PET-OMAD-S (machine-learned potential) run on tetragonal Ga5As4Sb in I-4m2, No. 119 finished: formation energy from the elements = -0.3 eV/atom